Crystal  Case  Functional  Remark  Reverse-rate isotope ratio, H over D, at T = 125 °C  Reverse-rate isotope ratio, H over D, at T = 400 °C
near-interfacial V_O in an amorphous Al2O3/InGaZn4O7 bilayer, both layers amorphous  0.7 Å into the amorphous Al2O3 from interface 1, total charge +2, reaction: H in the O vacancy + H on a nearby anion → the vacancy + H2  r2SCAN + harmonic transition-state theory  one path at one site in one model; only H's modes are counted, with one too many at the saddle; no tunnelling; not checked against measurements  0.8  1.0
near-interfacial V_O in an amorphous Al2O3/InGa3Zn2O8 bilayer, both layers amorphous  5.1 Å into the amorphous Al2O3 from interface 2, total charge +1, reaction: H in the O vacancy → the vacancy + H on a nearby anion  r2SCAN + harmonic transition-state theory  one path at one site in one model; the products have a lower arrangement; only H's modes are counted; no tunnelling; not checked against measurements  3.4  2.2
a Si dangling bond (backed by two O and one Si) near the interface of SiO2 on Si(001) (model 2)  0.9 Å into the amorphous SiO2 from interface 1, total charge 0, reaction: Si• + H2O → Si-OH + H  r2SCAN + harmonic transition-state theory  one path at one site in one model; the bonds that change differ from those named; only H's modes are counted; no tunnelling; not checked against measurements  1.3  1.4